Computed values

formula	case	method	remark	result
surface reaction Mo(NH<sub>2</sub>)I<sub>4</sub>(ads) → Mo(NH<sub>2</sub>)I<sub>3</sub>(ads) + I(ads) on the Mo/N-terminated (001) plane of β-Mo<sub>2</sub>N	-	harmonic transition-state theory on RPBE//rev-vdW-DF2	the program warned about an electronic state; close to its periodic image, so may depend on the cell's size; no saddle, as the path falls straight to the products	log₁₀(k_−1/s⁻¹), reverse step, per site with θ = 1 for each reacting adsorbate, T = 300 °C 3.3
the reaction COOH* → CO* + OH* on Si-terminated hexagonal MoSi2(10-11)	-	harmonic transition-state theory on r2SCAN+rVV10//rev-vdW-DF2	the same calculation in rev-vdW-DF2 missed its lab check on barriers	log₁₀(k_−1/s⁻¹), reverse step, per site with θ = 1 for each reacting adsorbate, T = 300 °C -5.3
H transfer from adsorbed NH<sub>3</sub> to adsorbed acac, giving Hacac* + NH<sub>2</sub>*, on Rh(211)	Hacac: acetylacetone (enol), acac: acetylacetonate	harmonic transition-state theory on RPBE//rev-vdW-DF2	-	log₁₀(k_−1/s⁻¹), reverse step, per site with θ = 1 for each reacting adsorbate, T = 300 °C 4.6
splitting of chemisorbed NbBr<sub>4</sub> into adsorbed NbBr<sub>3</sub> and a bromine adatom on Si-terminated NbSi<sub>2</sub>(10-12)	-	harmonic transition-state theory on RPBE//rev-vdW-DF2	the surface itself rearranges	log₁₀(k_−1/s⁻¹), reverse step, per site with θ = 1 for each reacting adsorbate, T = 300 °C 5.9
reaction Ru(C2H5)Cp(CO)2* + O* → Ru(cyclo[CCHCHCHCH])(C2H5)(CO)2* + OH* on Ru(10-11)	-	harmonic transition-state theory on optB88-vdW//rev-vdW-DF2	the same calculation in rev-vdW-DF2 missed its lab check on barriers; a ligand is bound by another atom than usual; a pose with a barely broken bond is lower	log₁₀(k_−1/s⁻¹), reverse step, per site with θ = 1 for each reacting adsorbate, T = 300 °C -0.4
elementary step *Al(acac)(CH<sub>3</sub>)<sub>2</sub> → *Al(CH<sub>3</sub>)<sub>2</sub> + *acac on IrAl(110) (Al/Ir-terminated)	acac: acetylacetonate	harmonic transition-state theory on r2SCAN+rVV10//rev-vdW-DF2	the same calculation in rev-vdW-DF2 missed its lab check on barriers; the saddle has no imaginary mode on a rigid slab; the barrier may be far too high, as the path may not begin at the reactant's lowest pose; DFT didn't follow the whole path	log₁₀(k_−1/s⁻¹), reverse step, per site with θ = 1 for each reacting adsorbate, T = 300 °C 6.4; log₁₀ of the surface reaction probability per collision from the gas phase at 300 °C -0.1
the reaction Hacac* → acac* + H* on Al-terminated θ-CuAl2(001)	Hacac: acetylacetone (enol), acac: acetylacetonate	harmonic transition-state theory on r2SCAN+rVV10//rev-vdW-DF2	the same calculation in rev-vdW-DF2 missed its lab check on barriers; the surface itself rearranges	log₁₀(k_−1/s⁻¹), reverse step, per site with θ = 1 for each reacting adsorbate, T = 300 °C 3.5
elementary step CCH<sub>2</sub>CH<sub>2</sub>CCCH<sub>2</sub>CHC* → CCH<sub>2</sub>CH<sub>2</sub>C* + CCH<sub>2</sub>CHC* on Ir(211) at an O precoverage of 3.7 nm⁻²	surface cell area 1.09 nm²	harmonic transition-state theory on r2SCAN+rVV10//rev-vdW-DF2	the same calculation in rev-vdW-DF2 missed its lab check on clean surfaces' barriers	log₁₀(k_−1/s⁻¹), reverse step, per site with θ = 1 for each reacting adsorbate, T = 300 °C -0.2
surface reaction CCHCHCHC(ads) → CHCHCHC(ads) + C(ads) on the Si/Ti-terminated (131) face of C54-TiSi<sub>2</sub> (lattice parameters a < b < c)	-	harmonic transition-state theory on rev-vdW-DF2	this method missed its lab check on barriers; the surface itself rearranges	log₁₀(k_−1/s⁻¹), reverse step, per site with θ = 1 for each reacting adsorbate, T = 300 °C 0.4
the reaction Mo(PF3)6* → Mo(PF3)5* + PF3* on Si-terminated Mo3Si(110)	-	harmonic transition-state theory on r2SCAN+rVV10//rev-vdW-DF2	the same calculation in rev-vdW-DF2 missed its lab check on barriers; a ligand is bound by another atom than usual	log₁₀(k_−1/s⁻¹), reverse step, per site with θ = 1 for each reacting adsorbate, T = 300 °C -8.5
reaction Al(C2H5)3* + Ti(N(CH3)2)2Cl2* → Al(C2H5)3Cl* + Ti(N(CH3)2)2Cl* on Al-terminated Al3Ti(110)	-	harmonic transition-state theory on rev-vdW-DF2	this method missed its lab check on barriers; the program warned about an electronic state; close to its periodic image, so may depend on the cell's size; a lower path, on which other bonds change too, may exist; a reactant or product has no intact minimum	log₁₀(k_−1/s⁻¹), reverse step, per site with θ = 1 for each reacting adsorbate, T = 300 °C 1.1
the reaction cyclo[CH(CH3)CH2CH2CH2CH2]* → cyclo[C(CH3)CH2CH2CH2CH2]* + H* on Si-terminated PtSi(011) (axes b < a < c)	-	harmonic transition-state theory on RPBE//rev-vdW-DF2	further bonds break past the saddle	log₁₀(k_−1/s⁻¹), reverse step, per site with θ = 1 for each reacting adsorbate, T = 300 °C -0.3; log₁₀ of the surface reaction probability per collision from the gas phase at 300 °C -14.3
splitting of chemisorbed AlBrI<sub>3</sub> into adsorbed AlI<sub>3</sub> and a bromine adatom on Al-terminated Al<sub>3</sub>Ta(110)	-	harmonic transition-state theory on r2SCAN+rVV10//rev-vdW-DF2	the same calculation in rev-vdW-DF2 missed its lab check on barriers	log₁₀(k_−1/s⁻¹), reverse step, per site with θ = 1 for each reacting adsorbate, T = 300 °C 5.1
dissociation of adsorbed AlH<sub>2</sub>(N(CH<sub>3</sub>)<sub>2</sub>) into adsorbed AlH(N(CH<sub>3</sub>)<sub>2</sub>) and an adsorbed H atom on the (110) surface of Mo	-	harmonic transition-state theory on rev-vdW-DF2	this method missed its lab check on barriers; a bond is so stretched that an adsorbate may be little more than its pieces	log₁₀(k_−1/s⁻¹), reverse step, per site with θ = 1 for each reacting adsorbate, T = 300 °C 10.3
reaction HI* + O* → OH* + I* on Ni/Si-terminated NiSi(010) (axes b < a < c)	-	harmonic transition-state theory on r2SCAN+rVV10//rev-vdW-DF2	the same calculation in rev-vdW-DF2 missed its lab check on barriers	log₁₀(k_−1/s⁻¹), reverse step, per site with θ = 1 for each reacting adsorbate, T = 300 °C 1.0
surface reaction HCl* + O* → OH* + Cl* on the Al/Ni-terminated NiAl(110) surface	-	harmonic transition-state theory on optB88-vdW//rev-vdW-DF2	the same calculation in rev-vdW-DF2 missed its lab check on barriers	log₁₀(k_−1/s⁻¹), reverse step, per site with θ = 1 for each reacting adsorbate, T = 300 °C 7.6
splitting of chemisorbed CH<sub>3</sub>CCH into adsorbed CH<sub>2</sub>CCH and a hydrogen adatom on Si-terminated TaSi<sub>2</sub>(10-12)	-	harmonic transition-state theory on r2SCAN+rVV10//rev-vdW-DF2	the same calculation in rev-vdW-DF2 missed its lab check on barriers; the surface itself rearranges	log₁₀(k_−1/s⁻¹), reverse step, per site with θ = 1 for each reacting adsorbate, T = 300 °C 7.8
loss of the CH<sub>3</sub>CH(CH<sub>2</sub>)CH<sub>3</sub> ligand from adsorbed Al(CH<sub>3</sub>CH(CH<sub>2</sub>)CH<sub>3</sub>)(Cp) to form surface-bound Al(Cp) and CH<sub>3</sub>CH(CH<sub>2</sub>)CH<sub>3</sub> species on Al/Co-terminated CoAl(110)	-	harmonic transition-state theory on optB88-vdW//rev-vdW-DF2	the same calculation in rev-vdW-DF2 missed its lab check on barriers; a much lower path may exist	log₁₀(k_−1/s⁻¹), reverse step, per site with θ = 1 for each reacting adsorbate, T = 300 °C 2.5
the reaction CH3CH2OH* + O* → CH3CH2O* + OH* on W(110)	-	harmonic transition-state theory on r2SCAN+rVV10//rev-vdW-DF2	the same calculation in rev-vdW-DF2 missed its lab check on barriers	log₁₀(k_−1/s⁻¹), reverse step, per site with θ = 1 for each reacting adsorbate, T = 300 °C 8.8
elementary step Al(C<sub>2</sub>H<sub>5</sub>)<sub>2</sub>* + RhF<sub>6</sub>* → Al(C<sub>2</sub>H<sub>5</sub>)<sub>2</sub>F* + RhF<sub>5</sub>* on Al/Rh-terminated RhAl(110)	-	harmonic transition-state theory on rev-vdW-DF2	this method missed its lab check on barriers; only an estimate, as no saddle converged	log₁₀(k_−1/s⁻¹), reverse step, per site with θ = 1 for each reacting adsorbate, T = 300 °C -23.5
reaction ScBr* → Sc* + Br* on Al/Sc-terminated Al3Sc(111) precovered with 12.1 N per nm²	surface cell area 1.16 nm²	harmonic transition-state theory on r2SCAN+rVV10//rev-vdW-DF2	the same calculation in rev-vdW-DF2 missed its lab check on clean surfaces' barriers; the surface itself rearranges; the layer rearranges into a higher form than its reference, and a lower one may exist; the layer rearranges into a lower form than its reference; an adsorbed state may be short-lived; the layer has a lower arrangement that the search missed; the barrier may be too high, as the path starts above the reactants' lowest state; the saddle has no imaginary mode on a rigid slab; may include a further rebuilding of the surface	log₁₀(k_−1/s⁻¹), reverse step, per site with θ = 1 for each reacting adsorbate, T = 300 °C 7.3
dissociation of adsorbed Si<sub>2</sub>H<sub>6</sub> into 2 adsorbed SiH<sub>3</sub> on Si-terminated IrSi(011) (lattice parameters b < a < c)	-	harmonic transition-state theory on RPBE//rev-vdW-DF2	it probably has a faster way to split; only an estimate, as no saddle converged; further bonds break past the saddle	log₁₀(k_−1/s⁻¹), reverse step, per site with θ = 1 for each reacting adsorbate, T = 300 °C -11.7; log₁₀ of the surface reaction probability per collision from the gas phase at 300 °C -12.6
elementary step CH<sub>3</sub>CHCH<sub>2</sub>* → CH<sub>3</sub>CHCH* + H* at the N/Ti-terminated (100) surface of TiN	-	harmonic transition-state theory on RPBE//rev-vdW-DF2	-	log₁₀(k_−1/s⁻¹), reverse step, per site with θ = 1 for each reacting adsorbate, T = 300 °C 9.8; log₁₀ of the surface reaction probability per collision from the gas phase at 300 °C -16.5
Si<sub>2</sub>H<sub>6</sub>* + Cl* → SiH<sub>3</sub>SiH<sub>2</sub>* + HCl* on δ-Ni<sub>2</sub>Si(100) (Ni termination, b < a < c)	-	harmonic transition-state theory on rev-vdW-DF2	this method missed its lab check on barriers; a bond is so stretched that an adsorbate may be little more than its pieces	log₁₀(k_−1/s⁻¹), reverse step, per site with θ = 1 for each reacting adsorbate, T = 300 °C 9.7
dissociation of adsorbed WO into adsorbed W and O on Si-terminated tetragonal WSi<sub>2</sub>(112)	-	harmonic transition-state theory on RPBE//rev-vdW-DF2	the surface itself rearranges; the saddle has no imaginary mode on a rigid slab; a much lower path may exist	log₁₀(k_−1/s⁻¹), reverse step, per site with θ = 1 for each reacting adsorbate, T = 300 °C 5.5
reaction H2O* + O* → 2 OH* on Sc/Si-terminated ScSi(010) (axes c < a < b)	-	harmonic transition-state theory on RPBE//rev-vdW-DF2	-	log₁₀(k_−1/s⁻¹), reverse step, per site with θ = 1 for each reacting adsorbate, T = 300 °C 3.8